Crystal  System  Method  Remark  Result
SiO₂ film on the Si(110) substrate  Si atom (bonded to 1 O at 1.66 Å and 3 Si at 2.32 to 2.35 Å; 4.9 Å from the defect's centre; 1.1 Å into the Si from the interface) at interstitial H (charge -1; 0.3 Å into the Si from the interface) in a stack  PBEsol ΔSCF on HSE06 geometries  atoms' shifts narrowly missed their lab check; one small model of the interface; the frozen core made Si's shifts 12% too large in test molecules  core-level Si 2p binding-energy shift (relative to the same atom without the defect) -0.23 eV; initial-state part of the Si 2p shift (relative to the same atom without the defect) -0.23 eV; final-state (screening) part of the Si 2p shift (relative to the same atom without the defect) 0.00 eV
4H-SiC(112̄0) with an overlayer of SiO₂  Si atom (bonded to 2 O at 1.62 to 1.68 Å, 1 C at 1.94 Å and 1 Si at 2.43 Å; 1.3 Å from the defect's centre; 0.6 Å into the amorphous SiO2 from the interface) at an O vacancy (charge 0; 0.6 Å into the amorphous SiO2 from the interface) in a stack  PBEsol ΔSCF on HSE06 geometries  atoms' shifts narrowly missed their lab check; one small model of the interface; the frozen core made Si's shifts 12% too large in test molecules; includes this model's interface dipole  core-level Si 2p binding-energy shift (relative to the mean line inside the 4H-SiC without the defect) 0.81 eV; initial-state part of the Si 2p shift (relative to the mean line inside the 4H-SiC without the defect) 0.53 eV; final-state (screening) part of the Si 2p shift (relative to the mean line inside the 4H-SiC without the defect) 0.28 eV